Computed values

We ran r2SCAN+U shifted to the HSE06 gap on RaFe2F7 [P-1] and found that its calculated onset–gap separation (E_onset − E_gap) is 2.19 eV, its direct optical absorption onset E_onset at 10 μm⁻¹ is 3.52 eV, its α at 589 nm (direct transitions only) is 0.00 per μm and its η_max of an ideal 0.5 μm thick solar cell (direct transitions only) is 0.5 %.